First-principles data

We ran HISS on interstitial O near the interface of SiO2 on 4H-SiC(1-100) (0.1 Å into the amorphous SiO2 from interface 2, bonded to 1 C + 2 Si at charge +2, bonded to 2 Si at charge -2) (remark: one site in one model; its rebonding leaves an atom further out short of a bond; its depth differs with its charge; the same calculation in HSE06 missed its lab check) and found that its position of the 0/-2 charge transition level relative to the valence-band maximum of 4H-SiC is 3.23 eV.